{"compound": "KRhTe2", "space_group": "R-3m", "system": "substitutional Mn on the Rh site, 1 in every 7 substituted", "method": "PBEsol", "substitution energy [eV]": 0.97}
{"compound": "Sc6BiSb2Se3", "space_group": "C2/m", "method": "r2SCAN", "formation energy [eV/atom]": -1.42}